First-principles data

At the r2SCAN level, NaLiTe (Pnma) shows a magnetic moment of 0.00 μB/atom.
According to r2SCAN, ThRuGe2 (Cmcm) has a magnetic moment of 0.00 μB/atom.
At the r2SCAN+rVV10 level, Ag4IBr3 (Pm-3m) shows a magnetic moment of 0.00 μB/atom.
At the PBEsol level, Sc2O2Se (P-3m1) shows a magnetic moment of 0.00 μB/atom.
According to r2SCAN, FeCoAlSi (F-43m) has a magnetic moment of 0.00 μB/atom.
At the r2SCAN level, Pb3Ta2Nb2O13 (Pmma) shows a magnetic moment of 0.00 μB/atom.
At the r2SCAN level, KCaH3 (Pnma) shows a magnetic moment of 0.00 μB/atom.
According to r2SCAN, LaTcSi (P4/nmm) has a magnetic moment of 0.00 μB/atom.
At the r2SCAN level, OsZn2H6 (P21/c) shows a magnetic moment of 0.00 μB/atom.
According to PBE, CsW2P2 (I4/mmm) has a magnetic moment of 0.00 μB/atom.
At the r2SCAN+rVV10 level, AcAlN2 (I-42d) shows a magnetic moment of 0.00 μB/atom.
According to PBE, AcSi2 (P6/mmm) has a magnetic moment of 0.00 μB/atom.
According to r2SCAN+rVV10, YHSe (P-6m2) has a magnetic moment of 0.00 μB/atom.
According to HSE06+D3, MgAl2Se4 (R-3m) has a magnetic moment of 0.00 μB/atom.
According to r2SCAN+rVV10, SrAcI5 (P2/m) has a magnetic moment of 0.00 μB/atom.
At the r2SCAN+rVV10 level, BaOsO5 (P4) shows a magnetic moment of 0.00 μB/atom.
According to r2SCAN+rVV10, RhPb2 (I4/mcm) has a magnetic moment of 0.00 μB/atom.
At the r2SCAN level, calcium zinc oxysulfide (P63mc) shows a magnetic moment of 0.00 μB/atom.
According to r2SCAN, dinickel boride (I4/mcm) has a magnetic moment of 0.00 μB/atom.
According to r2SCAN, ScInSi (Cmcm) has a magnetic moment of 0.00 μB/atom.
According to r2SCAN, RhPtGa2 (Fm-3m) has a magnetic moment of 0.00 μB/atom.
At the r2SCAN+rVV10 level, CsCu4Sb2 (P63/mmc) shows a magnetic moment of 0.00 μB/atom.
According to r2SCAN, NdIrSi3 (I4mm) (remark: 4f moments left out) has a magnetic moment of 0.00 μB/atom.
According to r2SCAN+rVV10, anhydrous lithium hydroxide (P4/nmm) has a magnetic moment of 0.00 μB/atom.
At the r2SCAN level, TbScAl4 (R-3m) (remark: 4f moments left out) shows a magnetic moment of 0.00 μB/atom.
At the r2SCAN+rVV10 level, BiZnO2Cl (P21/m) shows a magnetic moment of 0.00 μB/atom.
According to r2SCAN, MgScW3N6 (P-31m) has a magnetic moment of 0.00 μB/atom.
At the r2SCAN+D4 level, Li2W2O7 (I4/mmm) shows a magnetic moment of 0.00 μB/atom.
At the r2SCAN level, YAgTe2 (P212121) shows a magnetic moment of 0.00 μB/atom.
At the r2SCAN level, tetragonal germanium(IV) oxide shows a magnetic moment of 0.00 μB/atom.
At the r2SCAN level, Pt3Ga2Al2 (R-3m) shows a magnetic moment of 0.00 μB/atom.
According to r2SCAN, Li2PbZn3Cl12 (P-31m) has a magnetic moment of 0.00 μB/atom.